## the gas-phase dissociative ionization e⁻ + GaHFCl → GaHF + Cl⁺ + 2 e⁻
PBE0-D3(BJ)//ωB97X-D3(BJ) results
remark: not checked against measurements
reaction threshold energy from thermochemistry at 0 K: 17.25 eV

## gas-phase reaction Zr(GeH3)(NMe2)3 → Zr(NMe2)3 + GeH3
ωB97M-V//PBE0-D3(BJ) results
remark: not checked against measurements
ΔH_diss(298 K) of the bond: 281.2 kJ mol⁻¹
G(products) − G(reactants) at 298 K and 1 bar: 232 kJ mol⁻¹
G(products) − G(reactants) at 500 K and 1 bar: 198 kJ mol⁻¹
G(products) − G(reactants) at 700 K and 1 bar: 164 kJ mol⁻¹

## N on O's site in amorphous Ga-Zn oxide (Ga:Zn = 5:1), charge +1, as N bonded to an O, with O bonded to Ga at 1.93 Å, Ga at 1.95 Å, and N bonded to Ga at 1.92 Å, Zn at 2.01 Å, Ga at 2.15 Å
r2SCAN meta-GGA results
remark: a learned potential made the glass
O–N bond distance: 1.507 angstrom
highest harmonic LVM wavenumber of the defect in a rigid host: 829 1/cm
Bader charge q_Bader of that O: -0.91 e
Bader charge q_Bader of that N: -0.89 e

## a-Si3N4 with 4.3 NH2/nm² and 4.3 NH/nm², Si atom (bonded to 4 F, and to N of the surface) of intact adsorbed SiF4, surface coverage 0.86 nm⁻²
r2SCAN ΔSCF on r2SCAN+rVV10 geometries results
remark: its lab check passed, but had no case like this; one small patch, and a learned potential made the glass; the surface is metastable, as it has a lower form; at best metastable, as a reacted form is lower
silicon 2p3/2 ionisation energy referred to the adsorbate-free surface's vacuum level after calibration against a single measured line: 108.21 eV
Si 2p3/2 core-level shift with respect to the substrate line: 2.98 eV
initial-state contribution to the substrate-referenced silicon 2p3/2 binding-energy shift: 1.65 eV
screening component of the substrate-referenced silicon 2p3/2 binding-energy shift: 1.33 eV

## α-quartz silicon dioxide (No. 154), substitutional Hg on the Si site, overall spin moment 1 μB when the defect charge is -1, 0 μB when it is -2, metastable arrangement when it is -1
r2SCAN + one-dimensional multiphonon theory with HSE06 coupling results
remark: from an extrapolated curve; other routes probably dominate; such values missed their lab check badly, and real capture can be far faster
direct non-radiative multiphonon capture cross-section for holes at room temperature, defect initially in charge state -2: 1.7e-22 cm²

## α-In2Se3-like Ga2S3 homobilayer in AbBcA BaCcB registry (bottom layer tetrahedral side down, top layer tetrahedral side up), anion positions in capital letters, lowest atomic plane first
r2SCAN+rVV10 results
remark: not checked against measurements
top of the valence band at 0.31 of the distance from Γ to M referred to the vacuum level above: -5.529 eV
projected weight of the highest-energy valence band state on layer 1 from the bottom: 65 %
projected weight of the highest-energy valence band state on layer 2 from the bottom: 35 %
CBM at M vs. vacuum (top surface): -3.448 eV
layer-resolved CBM weight (layer 1, numbered bottom to top): 35 %
layer-resolved CBM weight (layer 2, numbered bottom to top): 65 %

## an O vacancy in amorphous In-Ga-Zn oxide (In:Ga:Zn = 2:1:1), 171-atom sample no. 1, Fermi level at the conduction band minimum, against ½O2
DD-PBE0 results
remark: a learned potential made the glass; not checked against measurements; corrected for the glass's own relaxation
E_f + Em (lowest formation energy, long-range migration barrier), q = +2: 4.35 eV

## gaseous In(SiH3)3⁻, doublet, anion of: tris(silyl)indium
ωB97X-D3(BJ) results
zero-point energy: 1.964 eV